Computed values

Q: What does SevenNet-0 (machine-learned potential) give for NaSn2 intermetallic (No. 227) (remark: without LO-TO splitting)?
A: The highest optical phonon frequency at Γ is 175 cm-1.

Task: estimate the PET-OMAD-S (machine-learned potential) result for yttrium gallium aluminum nitride (Y2Ga3Al3N8) (No. 6) (remark: without LO-TO splitting).
Answer: highest optical phonon frequency at Γ 846 cm-1

Q: What does MACE-MPA-0 (machine-learned potential) give for a two-dimensional (2D) nanosheet of SnSSe (lattice fixed to that of WSSe) (remark: without LO-TO splitting)?
A: The highest optical phonon frequency at Γ is 247 cm-1.

Task: estimate the optB86b-vdW result for scandium aluminum nitride (Sc2AlN3) (No. 139) (uniaxially strained by +3% along [110]) (remark: without LO-TO splitting).
Answer: highest optical phonon frequency at Γ 719 cm-1